DFT results

Cs2PbCl2I2 (space group I4/mmm)
functional: DFT (PBEsol)
remark: without LO-TO splitting
top optical phonon: 144 cm⁻¹

WMoPt2 (space group Pmmm)
functional: DFT-LDA
remark: without LO-TO splitting
top optical phonon: 204 cm⁻¹